{"compound": "SnPb₃Te₄", "space_group": "R3̄m", "system": "neutral V(Te) center, tellurium chemical potential at its upper limit", "method": "r2SCAN+rVV10", "formation energy [eV]": 2.47}
{"compound": "Pt₂Ca₃Ge₃", "space_group": "Cmcm", "system": "neutral V(Pt) center, platinum chemical potential at its upper limit", "method": "r2SCAN meta-GGA", "formation energy [eV]": 2.60}
{"compound": "NbBi₃O₇", "space_group": "C222₁", "system": "neutral V(O) center, oxygen chemical potential at its upper limit", "method": "r2SCAN meta-GGA", "formation energy [eV]": 3.49}
{"compound": "CaSb₂Te₄", "space_group": "R3̄m", "system": "neutral V(Te) center, tellurium chemical potential at its upper limit", "method": "r2SCAN+rVV10", "formation energy [eV]": 2.07}